- BiSbTe3 [Cm, #8]: r2SCAN+D3(BJ) (remark: doubtful: it includes the strain energy of another functional's geometry) energy of formation -0.13 eV/atom
- HfMg4S8Ti [P2221, #17]: HSE calculated smallest direct gap 2.071 eV